| compound | symmetry | method | result |
|---|---|---|---|
| TlKS | P3m1 | N12 | elastic constant C13 8.87 GPa; elastic constant C33 21.29 GPa; elastic constant C44 6.09 GPa; Poisson's ratio (Hill average) 0.289; longitudinal speed of sound in a polycrystal 2.209 km/s; transverse speed of sound in a polycrystal 1.203 km/s |
| CaSr₂Se₃ | P3̄m1 | DFT-PBEsol | elastic constant C13 32.22 GPa; elastic constant C33 78.74 GPa; elastic constant C44 38.98 GPa; Poisson's ratio (Hill average) 0.235; longitudinal speed of sound in a polycrystal 4.463 km/s; transverse speed of sound in a polycrystal 2.627 km/s |
| Pd₂Pt | I4/mmm | DFT-PBEsol | elastic constant C13 205.8 GPa; elastic constant C33 277.6 GPa; elastic constant C44 80.26 GPa; Poisson's ratio (Hill average) 0.378; longitudinal speed of sound in a polycrystal 4.521 km/s; transverse speed of sound in a polycrystal 2.001 km/s |
| Al₃In₃P₂As₄ | P3m1 | DFT-HSE06 | elastic constant C13 37.46 GPa; elastic constant C33 139.9 GPa; elastic constant C44 32.60 GPa; Poisson's ratio (Hill average) 0.273; Vickers hardness (empirical estimate) 5.643 GPa; longitudinal speed of sound in a polycrystal 5.207 km/s |
| InAg₂PdCo | P3m1 | DFT-PBEsol | elastic constant C13 79.48 GPa; elastic constant C33 179.1 GPa; elastic constant C44 30.59 GPa; largest spin moment on one atom 1.821 μB; Poisson's ratio (Hill average) 0.421; longitudinal speed of sound in a polycrystal 3.837 km/s |
| Al₂AgZr | P4/mmm | DFT-HSE06 | elastic constant C13 77.77 GPa; elastic constant C33 165.2 GPa; elastic constant C44 78.17 GPa; Poisson's ratio (Hill average) 0.257; longitudinal speed of sound in a polycrystal 5.732 km/s; transverse speed of sound in a polycrystal 3.277 km/s |
| PdNbTiHf | P4mm | DFT-PBEsol | elastic constant C13 118.0 GPa; elastic constant C33 219.6 GPa; elastic constant C44 68.00 GPa; Drude plasma energy (mean over directions) 4.874 eV; Drude plasma energy (in the basal plane) 5.241 eV; resistivity times mean free path, ρλ (mean over directions) 9.814 10⁻¹⁶ Ω m² |
| Zr₂CSb | R3̄m | DFT-PBEsol | elastic constant C13 107.9 GPa; elastic constant C33 212.6 GPa; elastic constant C44 53.26 GPa; Drude plasma energy (mean over directions) 5.199 eV; Drude plasma energy (in the basal plane) 5.901 eV; Drude plasma energy (along c) 3.386 eV |